First-principles data

electron-impact cracking of BH₂(NiPr₂) gas to BH₂⁺ + NiPr₂ + 2e⁻ was studied in CCSD(T)//ωB97X-D3(BJ) (remark: not checked against measurements), where its thermochemical threshold at 0 K equals 13.80 eV.